{"formula": "CoAg", "sg": "R-3m, #166", "case": "+1.5% [0001] uniaxial strain", "xc": "PBEsol", "electronic DOS in a window of about ±0.2 eV centered on the Fermi energy [states/eV per atom]": 1.114, "Fermi velocity averaged over the Fermi surface [10⁵ m/s]": 3.259, "degree of spin polarisation around E_F [%]": -73.56, "maximum local spin moment [μ_B]": 1.756, "E_strained − E_unstrained [meV per atom]": 1.839, "uniaxial stress σ (positive in tension) [GPa]": 2.941}
{"formula": "Ti2MnOs", "sg": "Fm-3m, #225", "case": "P = 4.5 GPa", "xc": "SCAN", "electronic DOS in a window of about ±0.2 eV centered on the Fermi energy [states/eV per atom]": 0.513, "Fermi velocity averaged over the Fermi surface [10⁵ m/s]": 5.174, "degree of spin polarisation around E_F [%]": -52.17, "maximum local spin moment [μ_B]": 0.913}
{"formula": "NaCl-type PdC", "xc": "PBE", "electronic DOS in a window of about ±0.2 eV centered on the Fermi energy [states/eV per atom]": 0.579, "Fermi velocity averaged over the Fermi surface [10⁵ m/s]": 5.855}
{"formula": "SnFeH2", "sg": "Cmmm", "xc": "PBEsol", "electronic DOS in a window of about ±0.2 eV centered on the Fermi energy [states/eV per atom]": 0.694, "degree of spin polarisation around E_F [%]": -54.50, "maximum local spin moment [μ_B]": 2.034}
{"formula": "WReS4", "sg": "P-6m2, #187", "xc": "optB86b-vdW", "electronic DOS in a window of about ±0.2 eV centered on the Fermi energy [states/eV per atom]": 0.580}
{"formula": "cubic Laves phase LaAl2", "sg": "Fd-3m", "case": "at 1.5 GPa", "xc": "revPBE", "electronic DOS in a window of about ±0.2 eV centered on the Fermi energy [states/eV per atom]": 0.607}
{"formula": "Cr2VWMn4", "sg": "R-3m, #166", "case": "+0.75% biaxial strain parallel to (0001)", "xc": "PBEsol", "electronic DOS in a window of about ±0.2 eV centered on the Fermi energy [states/eV per atom]": 1.334, "E_strained − E_unstrained [meV per atom]": 1.579, "mean in-plane stress σ_∥ (positive = tensile) [GPa]": 3.002}
{"formula": "Hf4CN3", "sg": "Cmmm, #65", "case": "+1.5% [010] uniaxial strain", "xc": "PBE", "electronic DOS in a window of about ±0.2 eV centered on the Fermi energy [states/eV per atom]": 0.242}
{"formula": "Ni2AgCuAl2", "sg": "Amm2, #38", "case": "+3.6% biaxial strain parallel to (001)", "xc": "AM05", "electronic DOS in a window of about ±0.2 eV centered on the Fermi energy [states/eV per atom]": 0.408, "E_strained − E_unstrained [meV per atom]": 32.17, "mean in-plane stress σ_∥ (positive = tensile) [GPa]": 8.491}
{"formula": "CuPt-ordered GaAs0.5Sb0.5", "sg": "R3m, #160", "xc": "SCAN", "electronic DOS in a window of about ±0.2 eV centered on the Fermi energy [states/eV per atom]": 0.013}
{"formula": "ZrTi2Mo2N5", "sg": "C2/m", "case": "-3% biaxial strain in the (001) plane", "xc": "LDA (VWN)", "electronic DOS in a window of about ±0.2 eV centered on the Fermi energy [states/eV per atom]": 0.440}
{"formula": "NbTi2Al6", "sg": "C222, #21", "xc": "rSCAN", "electronic DOS in a window of about ±0.2 eV centered on the Fermi energy [states/eV per atom]": 0.991}